Simulation summary

compound; space group; case; theory; remark; surface energy σ [J/m²]
Ba₂Zn₂SiSn (11-20) surface; P-6m2; film thickness 9.0 Å; DFT-r2SCAN; -; 0.71
Ba₂AuP (11-20) surface; R-3m; film thickness 18.5 Å; MACE-MPA-0 (machine-learned potential); -; 0.53
HfNb₂Mo (110) surface; P4/mmm; film thickness 6.8 Å; PET-MAD-S 1.6 (machine-learned potential); -; 2.38
InAl₂NAs₂ (11-20) surface; P3m1; film thickness 9.6 Å; r²SCAN+rVV10; -; 0.85
Mg2Rh; P-62m; (10-10) surface, 12.9 Å film; DFT-PBEsol; -; 1.25
HfZr₃NbN₅ (010) surface; Imm2; film thickness 6.8 Å; DFT-r2SCAN; -; 1.55
Hf₂PdCu₂ (101) surface; P4/mbm; film thickness 12.3 Å; DFT-r2SCAN; -; 1.99
CaPtH₄ (001) surface; Immm; film thickness 10.2 Å; DFT-HSE06; -; 0.16
ordered CdS₀.₄Se₀.₆ (11-20) surface; R3m; film thickness 8.5 Å; MS2; doubtful: it includes the strain energy of another functional's geometry; 0.34
PdTeSe (010) surface; P2₁/m; film thickness 7.8 Å; HSE12s; doubtful: it includes the strain energy of another functional's geometry; 0.60
Sr₂AgAl (100) surface; P2₁/m; film thickness 11.9 Å; r²SCAN+D3(BJ)-ATM; -; 0.61
NbV₂ (10-10) surface; P6₃/mmc; film thickness 13.1 Å; DFT-HSE06; doubtful: it includes the strain energy of another functional's geometry; 2.80
Sr₂HfPbO₆ (010) surface; P2₁/c; film thickness 11.8 Å; vdW-DF-C09; doubtful: it includes the strain energy of another functional's geometry; 1.43
NaC; Immm; (010) surface, 8.1 Å film; SevenNet-0 (machine-learned potential); -; 0.52
Ba4N2HBr; R-3m; (11-20) surface, 10.0 Å film; DFT-HSE06; -; 0.48
Ca₃Mg₄La (110) surface; P4/mmm; film thickness 5.5 Å; MACE-MPA-0 (machine-learned potential); -; 0.54
MgZr3Ti2; P4/mmm; (110) surface, 8.5 Å film; DFT (LDA); doubtful: it includes the strain energy of another functional's geometry; 1.81
B₄PAs₂Sb (11-20) surface; R3m; film thickness 3.4 Å; DFT-PBEsol; -; 1.11
Rh₂Pd (100) surface; I4/mmm; film thickness 5.4 Å; DFT-PBEsol; -; 2.58
Hg₂ZnO₃ (100) surface; Cmc2₁; film thickness 15.8 Å; MACE-MPA-0+D3(BJ) (machine-learned potential); -; 0.57
SrCa₄Ag₂ (001) surface; P2₁/m; film thickness 8.2 Å; DFT (LDA); doubtful: it includes the strain energy of another functional's geometry; 0.59
Rb₃OI (11-20) surface; P6₃/mmc; film thickness 7.7 Å; DFT-PBEsol; -; 0.11
Pd₄AgSn (100) surface; C2/m; film thickness 16.8 Å; DFT-r2SCAN; -; 1.48
Al₂B₃As₃Sb₂ (010) surface; Imm2; film thickness 3.7 Å; DFT-r2SCAN; doubtful: the cells may differ in a second way, such as a distortion that only some of them made, so their differences needn't come from the stated change; 0.66
Ti₂TaBi (110) surface; P4/mmm; film thickness 7.4 Å; DFT-r2SCAN; -; 1.32
Au₄Cu₄In (100) surface; I4/m; film thickness 4.0 Å; HISS; doubtful: it includes the strain energy of another functional's geometry; 1.20
Hf₂RuRh (110) surface; P4/mmm; film thickness 4.5 Å; DFT (LDA); doubtful: it includes the strain energy of another functional's geometry; 2.06
Ru₂PtCuAl₂ (010) surface; Cmmm; film thickness 12.6 Å; WC; doubtful: it includes the strain energy of another functional's geometry; 2.50
Pt₅Cu (110) surface; C2/m; film thickness 8.0 Å; MEAM (force field); -; 2.05
CaPdCuGa₂ (100) surface; I-4m2; film thickness 4.2 Å; DFT-HSE06; doubtful: it includes the strain energy of another functional's geometry; 0.96
Ba₂Mg₆Sn₃ (10-10) surface; P-62m; film thickness 15.1 Å; DFT-r2SCAN; -; 0.58
NbPd (110) surface; P4/mmm; film thickness 7.9 Å; DFT (LDA); doubtful: it includes the strain energy of another functional's geometry; 2.90